Computed values

the reaction cyclo[CH(CH2CH3)CH2CH2CH2CH2]* → cyclo[C(CH2CH3)CH2CH2CH2CH2]* + H* on Ru(0001) was studied in harmonic transition-state theory on optB88-vdW//rev-vdW-DF2 (remark: the same calculation in rev-vdW-DF2 missed its lab check on barriers), where its 200 °C forward rate constant, log10(k/s⁻¹) equals 3.4, its 300 °C forward rate constant, log10(k/s⁻¹) equals 5.0, its 400 °C forward rate constant, log10(k/s⁻¹) equals 6.1, its log10 of the reverse reaction rate per site in s⁻¹ at unit coverages and 300 °C equals 6.7 and its log₁₀ of the surface reaction probability per collision from the gas phase at 300 °C equals -3.4.
Within r2SCAN meta-GGA, an O atom (neighbours Ga at 1.88 Å (which has 4 O), Ga at 1.90 Å (4 O), Ga at 2.01 Å (4 O); 2.87 Å from the defect) at an O vacancy (charge +1; the missing O was bonded to 3 Ga; nearest metals Ga at 1.7 Å, Ga at 1.9 Å, Ga at 2.2 Å, Ga at 3.4 Å and Ga at 3.5 Å) in amorphous indium gallium oxide with an atomic In:Ga ratio of 1:5 (remark: a learned potential made the glass; this form is never the stable one in HSE06) is found to have a s-orbital spin population in the atom's PAW sphere of 0.010 electrons and an on-site p spin magnetisation within the PAW radius of 0.075 electrons.